Relaxed structures from a DFT study of interstitial O near the interface of amorphous HfO2 on amorphous InGa3Zn2O8

They can include metastable forms and reference structures, such as a clean host or a free molecule. Learned potentials proposed many of the starting structures, and made any amorphous part.

A periodic cell (Ga60Hf80In20O321Zn40, charge -1, net moment 1 μB), relaxed in HSE06:
521
Lattice="11 11 0 -11 11 0 0 0 25.96" pbc="T T T"
O -4.7 8.398 0.028
O 6.257 8.437 0.028
Ga 0.857 4.833 0.173
Ga 0.865 15.879 0.177
O 0.619 1.319 0.373
O 0.657 12.359 0.398
Ga 1.787 9.346 0.561
Ga -9.192 9.388 0.554
O 4.224 11.011 0.643
O 4.418 16.858 0.646
O 4.513 5.756 0.735
O -6.681 11.006 0.656
O 0.507 8.049 0.837
O 0.492 19.117 0.845
O -0.729 5.822 0.949
O -7.553 8.512 0.889
O 3.431 8.459 0.905
O -0.723 16.879 0.936
Zn -6.228 12.899 1.002
Zn 4.803 12.909 1.029
In -1.261 2.428 1.092
In -1.224 13.447 1.129
O -3.289 9.992 1.309
O 7.774 9.953 1.295
O 1.832 5.495 1.652
Zn 7.313 11.836 1.676
Zn -3.7 11.865 1.712
O 1.813 16.506 1.673
O -3.817 16.862 1.718
O -3.863 5.766 1.801
Zn -3.951 7.931 1.802
Zn 7.084 7.981 1.779
In -1.232 9.815 1.835
O 1.025 10.37 1.939
In -1.187 20.808 1.856
Ga 4.461 9.755 2.05
O -9.964 10.368 1.964
Ga -6.502 9.782 2.088
Ga -9.614 12.275 2.141
Ga 1.428 12.289 2.15
O -4.751 13.623 2.131
Zn -5.293 15.576 2.076
O -7.86 13.003 2.167
O 3.171 13.034 2.195
O 6.308 13.487 2.231
Ga 0.526 6.755 2.264
O -2.015 7.778 2.33
Ga 0.525 17.786 2.266
O 0.583 3.007 2.353
O 0.596 14.017 2.421
In 3.497 17.75 2.38
O -1.983 18.785 2.373
In 3.467 6.727 2.477
O -1.66 11.878 2.495
O 9.349 11.872 2.522
Ga -2.099 16.646 2.536
O -2.05 3.715 2.59
Ga -2.096 5.616 2.552
O -2.056 14.754 2.577
Zn 2.592 3.817 2.667
Zn 2.613 14.836 2.723
Zn 5.969 15.393 2.698
O 5.203 8.042 2.861
O -5.794 8.082 2.863
O 5.765 10.957 2.859
O -5.231 11.065 2.991
O 1.728 7.854 3.126
O 1.756 18.852 3.122
O 4.214 4.832 3.349
O 4.204 15.928 3.378
O -0.385 5.776 3.538
O -7.653 10.175 3.477
O 3.33 10.164 3.452
Zn -3.424 13.883 3.61
O -0.405 16.82 3.55
Ga 1.504 9.66 3.722
Zn -6.952 12.016 3.695
Zn 4.076 11.971 3.721
Ga 0.105 4.022 3.845
Ga -9.464 9.642 3.752
Zn 7.803 13.656 3.771
Ga 0.127 15.079 3.892
O -0.718 9.646 3.956
O -0.702 20.631 4.002
O 1.175 11.744 4.086
O -9.837 11.751 4.091
O -2.762 6.087 4.316
Ga 6.743 10.607 4.337
O -2.804 17.044 4.313
O 1.851 4.174 4.536
In -1.98 8.004 4.495
Ga -4.272 10.656 4.481
In -0.913 11.788 4.523
In -1.923 18.937 4.52
In 10.081 11.738 4.588
O 1.856 15.312 4.569
Ga 5.484 7.845 4.686
Ga -5.611 7.884 4.73
O -3.944 8.889 4.675
O 7.111 8.865 4.68
O 3.401 6.763 4.84
O 6.529 14.76 4.755
O 3.476 17.934 4.911
O -0.821 2.949 5.029
O -2.973 11.936 4.975
O 7.964 11.899 4.971
Ga 3.419 4.933 5.141
O -0.722 13.947 5.069
O -4.369 14.547 5.09
O 3.647 13.075 5.185
Ga 3.41 16.093 5.157
O -7.289 12.982 5.258
Ga -3.753 5.234 5.552
O 1.599 9.257 5.558
Ga -3.768 16.172 5.561
O 1.597 20.281 5.606
O 5.888 6.398 5.69
O -5.082 6.464 5.729
O 5.621 11.204 5.675
Ga 2.699 7.92 6.035
O -5.132 11.219 6.005
In -9.072 12.284 6.01
In 1.905 12.354 6.001
Zn 5.109 13.979 5.996
Zn -5.888 13.872 6.171
Ga 2.748 19.021 6.186
O 4.513 8.597 6.251
O -6.439 8.697 6.382
O -1.302 7.97 6.451
O -1.25 18.893 6.473
O -0.119 0.389 6.607
O -0.195 11.334 6.56
Zn 0.038 9.335 6.7
Zn 0.009 20.349 6.747
Ga -0.488 3.484 6.774
O 4.086 4.488 6.82
Ga -3.551 12.062 6.798
Ga -0.526 14.375 6.846
O 4.076 15.541 6.794
Ga 4.619 10.303 6.928
Ga 7.095 11.718 6.854
O -0.424 5.256 7.148
O 1.164 2.777 7.238
O -3.022 5.167 7.243
Ga -6.252 10.374 7.158
O 3.002 11.046 7.341
O 6.335 13.32 7.334
O -3.025 16.138 7.268
O -0.429 16.135 7.271
Zn -5.346 7.223 7.441
Zn 5.649 7.204 7.382
O -7.957 11.034 7.4
O 1.078 13.639 7.394
Ga -1.879 6.634 7.576
O 8.453 10.701 7.635
O -4.676 13.292 7.593
O -1.893 13.308 7.606
Ga -1.838 17.564 7.607
O -1.732 2.523 7.713
O 2.025 7.41 7.654
O 2.054 18.376 7.75
O -2.69 10.734 7.818
O 6.031 10.428 8.085
Zn 0.919 5.897 8.236
O -3.598 7.639 8.231
O 7.412 7.579 8.171
Ga -1.074 11.621 8.217
Ga 9.856 11.811 8.165
Zn 0.943 16.828 8.327
In -3.298 3.574 8.708
Ga 4.214 4.642 8.74
Ga 7.533 9.367 8.709
O 0.431 9.854 8.674
O -5.22 10.41 8.665
In -3.309 14.573 8.683
Ga 4.218 15.693 8.718
O 0.483 20.713 8.67
O 4.549 6.636 8.863
O -6.483 6.662 8.905
Ga -3.563 9.388 8.88
Ga -8.779 10.325 8.899
Ga 2.239 10.415 8.911
Zn 1.814 2.6 8.969
Zn 5.374 12.698 8.993
Zn 1.839 13.617 9.138
O -0.794 6.924 9.173
Zn -5.581 12.559 9.243
O -7.219 13.872 9.191
O 3.799 13.931 9.193
O -0.783 17.834 9.22
Ga 2.84 7.395 9.364
O 3.505 9.155 9.415
O 6.022 15.657 9.402
O 2.378 5.477 9.536
Ga 2.829 18.377 9.511
O -7.532 9.168 9.595
O -4.992 15.608 9.55
O 7.181 12.814 9.7
O 2.364 16.447 9.662
Ga -0.258 8.737 10.02
O 8.952 9.239 9.982
O -9.07 11.759 9.973
O 2.011 11.806 10.035
O 9.907 12.002 10.009
Ga -0.264 19.634 9.998
O -1.112 11.939 10.051
O -3.837 13.02 10.092
In -4.726 6.579 10.223
In 6.313 6.613 10.154
O -2.07 9.264 10.156
O 6.4 8.861 10.328
O 4.696 11.508 10.3
O -2.105 4.178 10.478
O -4.619 8.78 10.504
O -2.203 15.165 10.484
Ga -1.418 5.899 10.619
O 1.38 7.871 10.57
O 1.177 3.177 10.69
Ga 4.812 9.766 10.659
Ga -6.153 9.897 10.705
O 0.875 14.213 10.68
Ga -1.464 16.857 10.694
O 1.352 18.845 10.678
O -6.255 11.724 10.841
Ga 8.231 12.092 10.927
Ga -2.704 11.898 11.016
Zn -10.556 11.292 11.068
O -2.883 17.866 11.134
O -2.885 6.778 11.188
Zn 0.531 11.518 11.162
Ga 1.852 4.874 11.305
In -7.8 13.008 11.294
In 3.673 12.871 11.412
Ga 1.775 15.698 11.422
Ga 7.945 8.813 11.541
Zn -3.842 14.438 11.546
O 0.034 5.397 11.598
Ga -3.093 8.756 11.691
O -0.055 16.385 11.737
O 3.468 4.04 11.752
O 0.113 9.614 11.84
O 3.473 14.915 11.785
O -0.099 20.523 11.845
In -0.624 3.08 11.876
O -5.978 6.592 11.893
O 5.148 6.622 11.886
In -0.815 14.163 12.031
O 7.893 10.689 12.078
O -3.352 10.642 12.186
Zn -3.132 4.112 12.311
O 4.462 9.321 12.357
O -6.534 9.407 12.427
O 8.373 13.195 12.408
Ga 1.13 8.04 12.473
O -2.729 13.067 12.51
Ga 4.704 5.035 12.583
O 5.485 12.332 12.601
Ga 4.654 15.992 12.631
Ga 1.039 19.059 12.562
O -0.112 1.175 12.688
O 2.107 6.324 12.798
O -0.159 12.276 12.803
O 2.619 11.868 12.886
O 2.071 17.329 12.909
O -8.384 12.048 13.025
O -4.869 14.969 13.002
Zn 9.691 10.648 13.058
O 6.206 15.167 13.094
Zn -5.399 8.027 13.179
Zn 5.708 8.048 13.176
O 0.969 3.65 13.302
O 7.598 8.328 13.271
O 1.196 14.683 13.308
O -0.44 7.426 13.373
O -3.477 8.175 13.365
Zn -0.657 10.397 13.44
O -0.459 18.376 13.487
O -1.634 4.549 13.571
Zn 3.404 10.214 13.606
Zn -7.673 10.306 13.589
Hf 0.21 5.521 13.788
O -1.384 15.219 13.803
Hf 0.211 16.496 13.895
O 2.06 8.609 14.05
Hf -3.651 11.8 14.05
Hf 6.977 12.059 14.027
Hf 1.389 12.883 14.101
O 2.014 19.662 14.11
Hf 1.216 1.868 14.229
O 4.319 5.23 14.431
Zn -2.123 7.367 14.485
O 4.284 16.195 14.478
Zn -2.13 18.501 14.476
Hf 3.165 6.93 14.699
O -2.12 10.691 14.67
O 8.65 10.999 14.682
Hf 3.131 17.87 14.726
O -5.412 12.897 14.845
O 5.235 13.05 14.816
O 4.923 7.949 14.943
O -6.108 7.888 14.988
O 0.498 10.883 15.088
O 7.643 13.653 15.141
Hf -5.273 14.921 15.085
O -0.622 2.444 15.208
Hf 5.862 14.986 15.154
O 1.639 5.715 15.292
O -4.816 10.493 15.264
O 6.004 10.683 15.294
O -10.496 11.096 15.314
O -2.694 13.104 15.34
O 1.631 16.613 15.4
O 3.243 10.461 15.507
O -7.806 10.632 15.504
O 2.415 2.616 15.617
O -0.867 5.839 15.605
O 2.716 13.219 15.611
O 0.053 13.358 15.63
O -3.694 15.979 15.605
Hf -1.896 4.052 15.711
O -3.707 5.267 15.719
O -0.928 16.877 15.667
Hf -1.827 15 15.829
O -2.937 7.935 16.141
O 7.942 7.951 16.099
Hf -1.175 11.847 16.084
Hf 9.761 11.789 16.098
Hf -9.481 9.504 16.152
Hf 1.522 9.467 16.166
Hf 4.428 11.892 16.24
Hf -6.232 11.606 16.287
Hf -4.788 8.726 16.388
Hf 6.128 8.906 16.398
O 2.679 7.687 16.596
O 2.638 18.66 16.601
O -0.013 8.075 16.73
O -0.043 19.104 16.698
Hf 0.705 6.174 17.036
O 0.118 3.976 17.094
O -5.634 14.956 17.07
O 5.428 15.023 17.139
Hf 0.659 17.209 17.083
Hf 1.719 13.983 17.194
O -0.056 15.111 17.154
Hf 1.973 3.091 17.425
O 10.103 10.338 17.509
O -0.922 10.381 17.493
O -5.486 7.212 17.629
O 5.475 7.232 17.55
O -6.134 9.81 17.604
O 5.901 12.232 17.64
O -2.486 4.265 17.66
O -4.885 12.196 17.691
O -2.581 15.277 17.726
Hf -1.906 19.48 17.734
Hf -4.128 5.586 17.833
Hf -1.856 8.486 17.788
Hf -4.18 16.614 17.774
O -1.538 1.796 17.868
O 7.454 9.707 17.888
O 4.877 9.777 17.851
O -8.8 9.982 17.918
O 2.142 10.132 17.885
O -7.4 12.807 17.888
O -1.537 12.848 17.874
O 2.291 5.012 18.011
O -3.563 9.61 17.989
O 3.444 12.93 17.974
O 2.173 15.816 18.024
Hf -7.342 8.101 18.402
Hf 3.671 8.113 18.426
O 1.072 1.628 18.506
O 0.96 12.7 18.532
O -2.735 6.823 18.7
O -2.784 17.843 18.66
Hf -5.651 13.816 18.82
Hf 5.261 13.846 18.837
Hf -0.936 3.616 18.857
O -0.222 5.754 18.883
Hf -1 14.659 18.938
O -0.256 16.78 18.935
O 1.671 7.58 19.033
O 1.665 18.517 19.02
Hf 6.429 10.986 19.225
Hf 10.139 11.397 19.233
Hf -0.855 11.462 19.214
Hf -4.455 10.98 19.308
Hf -8.264 11.427 19.319
Hf 2.683 11.488 19.366
O -4.913 15.77 19.421
O 6.178 15.691 19.522
O -0.896 19.423 19.547
O -0.856 8.425 19.589
O 3.853 6.514 19.706
O 3.839 17.436 19.654
O 6.919 13.075 19.814
Hf 1.791 5.69 19.926
O -4.02 13.105 19.87
Hf 1.779 16.613 19.91
O -7.55 9.427 20.037
O -6.295 11.925 19.995
O 4.628 11.944 20.016
O 3.281 9.46 20.098
O -2.545 10.812 20.149
O 8.398 10.809 20.098
O 0.861 3.849 20.173
O -10.166 10.728 20.174
O 0.794 10.789 20.206
O -2.088 4.493 20.272
O 0.723 14.885 20.308
O -2.168 15.55 20.296
O -1.032 2.064 20.418
Hf -1.528 6.487 20.442
O -6.779 14.437 20.421
Hf -1.56 17.513 20.447
O -1.13 13.09 20.465
O 4.192 14.463 20.475
Hf 0.907 19.735 20.522
Hf 0.954 8.786 20.561
O 6.149 9.773 20.924
O -4.775 9.779 20.987
O -8.592 12.577 21.093
O 2.35 12.633 21.131
Hf 4.744 5.34 21.171
Hf 4.718 16.351 21.208
O 0.413 6.77 21.281
O -2.907 7.685 21.346
Hf -3.389 14.292 21.348
Hf 7.536 14.335 21.26
O 0.381 17.784 21.29
O -2.955 18.702 21.324
Hf 0.623 2.321 21.496
Hf 0.546 13.304 21.555
O 2.662 5.588 21.747
O 2.646 16.595 21.736
Hf -2.819 9.621 21.841
Hf 8.1 9.65 21.791
Hf -6.575 9.069 21.861
Hf 4.38 9.064 21.869
O -0.737 20.465 21.926
O -4.392 4.942 22.038
O -5.693 7.208 22.026
O 5.294 7.196 22.026
O -0.668 9.466 21.98
Hf -6.765 13.016 21.998
Hf 4.193 13.038 22.032
O -4.378 15.935 21.997
O 2.308 19.447 22.077
O 2.296 8.425 22.151
O -1.868 5.718 22.482
O -6.734 10.99 22.523
O 4.221 10.976 22.532
O -4.764 13.177 22.545
O 6.198 13.17 22.51
O -1.891 16.729 22.499
O -2.352 2.856 22.901
O -6.759 14.98 22.897
O 4.222 14.998 22.938
Hf -3.744 6.683 22.982
O -2.283 13.82 22.966
Hf -3.776 17.708 22.958
O 0.466 3.481 23.097
Hf 1.632 6.754 23.087
O 0.467 14.494 23.141
Hf 1.649 17.794 23.06
O 0.446 0.944 23.198
O 0.435 11.953 23.256
O -3.764 8.711 23.51
O 7.176 8.744 23.477
O -2.277 10.742 23.525
O 8.672 10.774 23.466
Hf -0.336 21.171 23.722
Hf -0.279 10.148 23.795
Hf -1.366 4.365 23.867
Hf -1.334 15.398 23.881
O 0.338 8.18 23.991
O 4.26 8.932 24.02
O -6.724 8.967 23.997
O -7.833 12.727 23.999
O 3.149 12.713 24.029
O 0.372 19.241 23.966
O 3.123 17.4 24.345
O 3.103 6.359 24.414
Hf -3.889 13.233 24.444
Hf 7.084 13.219 24.401
O 0.305 5.777 24.513
O -5.188 5.979 24.486
O 5.791 5.988 24.476
O 0.315 16.817 24.501
Hf -7.056 10.886 24.558
Hf 3.907 10.866 24.566
Hf 1.263 2.167 24.659
O -4.889 11.332 24.703
O 6.07 11.323 24.704
Hf 1.269 13.211 24.682
Hf 4.135 4.491 24.777
O -2.538 6.543 24.776
Hf 4.149 15.528 24.831
O -2.537 17.675 24.751
O 1.879 10.272 24.95
O -9.057 10.341 24.967
O -2.981 14.991 25.035
O -2.974 3.921 25.072
Hf 7.513 9.971 25.132
Hf -3.481 9.958 25.158
Hf -6.357 7.486 25.339
Hf -0.82 7.334 25.409
Hf 4.627 7.468 25.364
O -5.584 14.025 25.418
O 5.421 14.021 25.426
Hf -0.792 18.39 25.38
O -0.33 3.476 25.512
O 2.323 3.816 25.455
O -1.377 9.404 25.532
O -0.33 14.522 25.549
O 2.324 14.855 25.466
O -1.382 20.436 25.464
Zn -3.781 16.54 25.81
Zn -3.85 5.429 25.886
O 8.229 12.289 25.861
O -2.755 12.353 25.908
